{"compound": "La6In2Al(10-10)", "space_group": "P-62m, no. 189", "system": "21.9 Å slab", "method": "HSE06", "remark": "doubtful: it includes the strain energy of another functional's geometry", "specific surface energy [J/m2]": 0.87}
{"compound": "CsAuF6(11-20)", "space_group": "R-3m, no. 166", "system": "4.0 Å slab", "method": "r2SCAN+rVV10", "ionisation energy [eV]": 9.02}